First-principles data

1. dissociative electron ionisation of an isolated SiHF2Br molecule into SiF2Br⁺, atomic hydrogen and 2 outgoing electrons: PBE0-D3(BJ)//ωB97X-D3(BJ) (remark: not checked against measurements) E_th (thermochemical, 0 K) 12.34 eV
2. Si [Fd-3m], inclusion of four hexagonally stacked layers on (111), both interfaces combined, period 50 Å: HSE06 on r²SCAN geometries (remark: not checked against measurements) calculated band gap of the perfect crystal 1.139 eV
3. alpha-quartz SiO2 [P3221], N on O's site next to interstitial Cu, charge +2, spin 1, about C1 symmetry: PBEsol on HSE06 geometries summed spin population Σρ(Cu) 0.64 electrons, summed spin population Σρ(N) 0.82 electrons, summed spin population Σρ(O) 0.53 electrons, summed spin population Σρ(Si) 0.01 electrons
4. InGaZnO4 [P2/m], Li-for-Zn substitution adjacent to a N-for-O substitution, row-wise ordering of Ga and Zn, pseudo-Cs defect with charge q = -1 and electron spin S = 1/2, O lattice site with a coordination shell of 2 Ga and 2 Zn at ⟨d⟩ = 2.03 Å: r²SCAN on HSE06 geometries summed spin population Σρ(Ga) -0.02 electrons, summed spin population Σρ(In) 0.00 electrons, summed spin population Σρ(Li) 0.01 electrons, summed spin population Σρ(N) 0.86 electrons, summed spin population Σρ(O) 0.14 electrons, summed spin population Σρ(Zn) 0.01 electrons
5. individual Rh adatom on Rh(111) with a 25% monolayer coverage of I: GGA-PBEsol (remark: the added element's arrangement is assumed) distance to the closest Rh atom at the transition state for the easiest surface hop 2.42 angstrom, height h at the TS of the most favorable hop, above the top atom of the clean surface 0.01 angstrom, Bader charge at the saddle point for the most favorable hop -0.04 e, magnitude of the Hirshfeld atomic spin population N↑ − N↓ of the adatom at the easiest hop's saddle point 0.00 μB
6. the reaction Ru(PhEt)(chd)* + O* → Ru(cyclo[C(CHCH3)CHCHCHCHCH])(chd)* + OH* on Ru(10-11), PhEt: ethylbenzene, chd: 1,3-cyclohexadiene: harmonic transition-state theory on r²SCAN+rVV10//rev-vdW-DF2 (remark: the same calculation in rev-vdW-DF2 missed its lab check on barriers) lg(k_f/s⁻¹) at 200 °C, site-normalised, unit coverages -3.5, lg(k_f/s⁻¹) at 300 °C, site-normalised, unit coverages -0.6, lg(k_f/s⁻¹) at 400 °C, site-normalised, unit coverages 1.5, log10 of the reverse rate constant in s⁻¹ at 300 °C, per site at unit coverages -29.0
7. gas-phase reaction of Mo(C6H6)(CO)2 with NH3 giving the oxidative-addition product MoH(C6H6)(NH2)(CO)2: transition-state theory with Eckart tunneling on ωB97M-V//ωB97X-D3(BJ) (remark: this method missed its lab check on rates; may be far slower at low pressure; the pair may be trapped as a complex) log₁₀ reaction probability per collision (100 °C, high-pressure limit) -10.5, log₁₀ reaction probability per collision (200 °C, high-pressure limit) -9.2, log₁₀ reaction probability per collision (300 °C, high-pressure limit) -8.3, log₁₀ reaction probability per collision (400 °C, high-pressure limit) -7.6
8. wz-Zn0.67Mg0.33O with Sn and compensating vacancies on 4.17% and 4.17% of the cation lattice sites, respectively, fully relaxed, single Zn28Mg16Sn2O48 SQS, single domain: r²SCAN+rVV10 (remark: not checked against measurements) elastic tensor component C11 185 GPa, elastic tensor component C12 115 GPa, elastic tensor component C13 97 GPa, elastic tensor component C33 113 GPa, elastic tensor component C44 46 GPa
9. diamond (C), Si interstitial defect, net charge -1, 1 unpaired e⁻, 1E20 defects/cc, free-carrier scattering omitted: r²SCAN + T-matrix and Boltzmann transport (remark: this method missed its lab check on dopants that give free carriers; leaves out scattering by the defect's spin or reorientation) 300 K lattice thermal conductivity with phonon MFPs boundary-limited to 20 nm 57.2 W m-1 K-1, 300 K lattice thermal conductivity with phonon MFPs boundary-limited to 100 nm 140 W m-1 K-1, 300 K lattice thermal conductivity with phonon MFPs boundary-limited to 1000 nm 266 W m-1 K-1
10. Si–H bond-breaking reaction of the model silicon cluster Si(SiH3)2(OH)-H with water in the aqueous phase, associative reaction in pure water with 3 more waters included explicitly: ωB97M-V/C-PCM//B3LYP-D4 (remark: this method missed its lab check; the change with temperature is unreliable) log10 k (Eyring, per bond, k in s⁻¹, 80 °C, pure water) -4.6, log10 k (Eyring, per bond, k in s⁻¹, 160 °C, pure water) -2.9
11. H-terminated 4H-SiC(0001) (one H per surface Si), C atom (in CHF2; bonded to H and 2 F, and to Si of the surface) of reacted CF2 (turned into CHF2 (with H from the slab, on Si)), coverage = 1.02/nm2: HSE06 ΔSCF on r²SCAN+rVV10 geometries (remark: not checked against measurements; other products may be lower) ΔBE(C 1s) vs. gas-phase CF2 (reference C bonded to 2 F) -5.03 eV
12. the gas-phase dissociation ZnBrI → ZnBr + I: ωB97M-V//ωB97X-D3(BJ) (remark: not checked against measurements) bond strength (BDE, 0 K) 3.16 eV
13. tetragonal (P42/nmc) HfO2 with Si on 3.12% of the cation sites and Sn on 3.12% of the cation sites, stress-free, one quasi-random Hf30SiSnO64 cell: r²SCAN (remark: not checked against measurements; the tetragonal cell is distorted, and is tetragonal only on average) ε_∞ (mean) 4.64
14. antiparallel bilayer of CdI2-type PbCl2 on InSe in AbbA BaC stacking, bottom-up stacking notation, uppercase anions, strained into a commensurate 1×1 cell: r²SCAN+rVV10 (remark: not checked against measurements) interlayer separation measured between the facing planes of atoms 3.013 angstrom, potential step (top vacuum minus bottom vacuum) 46.3 mV, wavenumber of the rigid-layer shear mode 13.7 cm⁻¹, rigid-layer compressional mode frequency 24.6 cm⁻¹, sheet density of electrons donated by the lower layer to the upper layer -0.64 ×10¹² cm⁻²
15. CdTe [F-43m], pure shear stress on the (111) plane in the [11-2] direction: r²SCAN strain energy at 42% shear strain 121.9 meV per atom, strain energy at 45.5% shear strain 137.3 meV per atom, strain energy at 49% shear strain 152.9 meV per atom, strain energy at 51.3% shear strain 162.7 meV per atom, strain energy at 52.5% shear strain 168.3 meV per atom, strain energy at 54.2% shear strain 175.7 meV per atom
16. a bilayer of α-In2Se3-type Ga2S3 (fourfold side down) sliding from AbBcA BcCaB to AbBcA CaAbC stacking, sites lettered from the bottom, anions in capitals: LDA (remark: not checked against measurements; the LDA lacks long-range dispersion) interlayer binding energy (in AbBcA BcCaB stacking) 9.08 meV/Å²
17. an adlayer of atomic W on Si-terminated tetragonal WSi2(112), 1.24 nm² cell: optB88-vdW//rev-vdW-DF2 (remark: not checked against measurements) mean formation energy per adsorbate at 0.8 per nm², against W(s) 1.44 eV, mean formation energy per adsorbate at 17.7 per nm², against W(s) 0.87 eV, mean formation energy per adsorbate at 19.3 per nm², against W(s) 0.93 eV
18. reaction cyclo[CH2CH2CH2CHCH2CH2CHCH]* → cod* + H* on Al-terminated θ-CuAl2(001), cod: 1,5-cyclooctadiene: harmonic transition-state theory on optB88-vdW//rev-vdW-DF2 (remark: the same calculation in rev-vdW-DF2 missed its lab check on barriers; the surface itself rearranges) log10 k_f(200 °C) in s⁻¹ 2.2, log10 k_f(300 °C) in s⁻¹ 4.1, log10 k_f(400 °C) in s⁻¹ 5.4, log10 of the reverse rate constant in s⁻¹ at 300 °C, per site at unit coverages 5.9
19. gas-phase dissociation Ir(MeCp)(CO)2 → Ir(CO)2 + MeCp: ωB97M-V//ωB97X-D3(BJ) (remark: not checked against measurements) bond strength (BDE, 0 K) 3.99 eV
20. surface reaction C5H4(C2H5)* → cyclo[C(CHCH3)CHCHCHCH]* + H* on the (211) facet of Ir: RPBE//rev-vdW-DF2 (remark: the barrier may be too low, as DFT didn't follow the whole path) E_a from the adsorbed reactant 0.46 eV
21. SiF3-OSiF3(aq), bond at the dash intact, prior to any attack: B3LYP-D4/C-PCM distance between the central Si and the leaving O 1.591 angstrom
22. one Y adatom on free-standing monolayer h-BN with a tetravacancy (one N and its three neighbours removed) whose 6 rim atoms each hold one H: RPBE on r²SCAN+rVV10 geometries (remark: the same calculation in r2SCAN+rVV10 missed its lab check) depth of the deepest binding site below the free-atom energy (positive if bound) -0.07 eV, relative energy of the permeation transition state (reference: isolated atom) 0.98 eV, energy relative to an adatom on the pristine sheet at its deepest site 0.02 eV, energy of the penetration transition state referenced to the adatom on the pristine sheet 0.93 eV
23. product complex in the WO(SiH3)F3 + HF silylation channel of the gas-phase WOF4 + SiH4 reaction, total electron spin 0: PBE0-D3(BJ)//ωB97X-D3(BJ) (remark: not checked against measurements) ΔH(298 K) relative to separated reactants 94.6 kJ mol⁻¹
24. CoSi [P213], free-standing 0.55 nm diameter [110] nanowire, Co7Si7 per period, 14 atoms in total: PBEsol on rescaled r²SCAN geometries (remark: this method missed its lab check on elements' work functions; partly reconstructed from the ideal cut) Φ 4.62 eV
25. thermal ALD of IrAl on Al/Ir-terminated IrAl(110) from Ir(Me-amd)(CO)2, then AlH(CH3)2, doses: 10 Pa for 2 s then 100 Pa for 10 s, with 5 s purges, Me-amd: N,N'-dimethylacetamidinate: a mean-field microkinetic model on RPBE//rev-vdW-DF2 (worse than guessing on published processes) (remark: this model missed its lab check; growth from the precursor alone may be false; the precursor already loosens a ligand as it lands; the model has no sink for the precursor's carbon, so any that stays limits growth; the cycles deposit an excess of the co-reactant's metal, with solid C favoured; the co-reactant alone keeps depositing its own metal) net number of Al atoms deposited per unit area per cycle at 400 °C 1.2 atoms/nm², net number of Ir atoms deposited per unit area per cycle at 400 °C 0.00 atoms/nm²
26. rutile TiO2, Ru interstitial defect: HSE closest ruthenium–oxygen distance, charge state +6 1.76 angstrom, closest ruthenium–oxygen distance, charge state +5 1.87 angstrom, closest ruthenium–oxygen distance, charge state +4 1.88 angstrom, closest ruthenium–oxygen distance, charge state +3 1.98 angstrom, closest ruthenium–oxygen distance, charge state +2 1.99 angstrom, closest ruthenium–oxygen distance, charge state +1 2.00 angstrom
27. Pca2_1 Hf0.5Zr0.5O2 (101) slab in vacuum (8 cation layers), polar c axis, layer-by-layer Hf/Zr ordering, no adsorbates: HSE06 on r²SCAN+rVV10 geometries (remark: not checked against measurements; the k-mesh can miss a band edge) ionization potential E_vac − E_VBM at the positively polarized surface 5.16 eV, ionization energy of the negative polar surface 7.42 eV, χ (P⁺ surface) 1.55 eV, EA (negative polar face) 3.81 eV, calculated band gap (counting any surface states) 3.61 eV
28. O vacancy with 2 added H atoms near the amorphous HfO2/amorphous InGaZn4O7 interface, 0.6 Å deep in a-InGaZn4O7, measured from interface 1: HISS (remark: one site in one model; not checked against measurements) energy released on binding 2 free H atoms at constant charge +1 3.98 eV, energy released on binding 2 free H atoms at constant charge 0 4.76 eV
29. gaseous TeCl, name: tellurium monochloride: B2GP-PLYP-D3(BJ)//ωB97X-D3(BJ) (remark: not checked against measurements) IP_vert 8.84 eV, AIE 8.81 eV, vertical electron affinity 2.11 eV, anion vertical electron detachment energy (VEDE) 2.30 eV
30. BaSnO3 (perovskite), I4/mcm, stress-free, axes a_pc ≤ b_pc ≤ c_pc: GGA-PBEsol (remark: the same calculation in PBEsol on the r2SCAN+rVV10 structure missed its lab check; its symmetry isn't settled; the gap is narrow, which makes responses unsure) a-axis high-frequency permittivity ε_∞ 4.99, ε_∞ (E ∥ b) 4.99, cc component of the high-frequency dielectric tensor ε_∞ 4.98
31. surface reaction SiHF3(a) → SiHF2(a) + F(a) on the Si termination of hexagonal MoSi2(10-11): rev-vdW-DF2 stretched Si-F bond length in the TS geometry (bond breaking) 1.81 angstrom, modulus of the imaginary harmonic frequency of the transition structure on a rigid slab 149 cm⁻¹, total net Bader charge of the adsorbed species in the TS geometry -0.38 e, ZPVE correction to the forward barrier height -0.04 eV
32. CH3 adsorption complex on OH-covered amorphous HfO2, with 6.7 OH groups/nm², undissociated, 0.84 molecules/nm²: r²SCAN+rVV10 (remark: one small patch, and a learned potential made the glass) shortest non-bonded adsorbate C to surface H distance 2.19 angstrom, largest C-H bond length change, adsorbed minus free molecule 0.003 angstrom